DFT results

Crystal & Symmetry & Case & Method & Distance from In to its nearest atom (at the core, charge 0) [Å] & Löwdin charge of In (at the core, charge 0) [e] & Distance of its best site from the core's centre (charge 0) [Å] & Excess Voronoi volume of its best site in the clean core (charge 0) [%] \\
\hline
gallium monophosphide & F$\bar{4}$3m & indium on the gallium sublattice at the P-core 30° Shockley partial dislocation, Burgers vector 1/6⟨112⟩, line along ⟨110⟩, glide plane (111), core structure: glide set, with its core atoms paired along the line, one defect per 15.4 Å of line & r2SCAN meta-GGA & 2.49 & 0.33 & 3.3 & 5.7 \\